* BaPt5 [P6/mmm]: LAK (remark: doubtful: the average over energy may be far from the value at the Fermi level itself, and can even change the other way) mean density of states in a window of roughly ±0.4 eV centred on E_F 0.700 states/eV per atom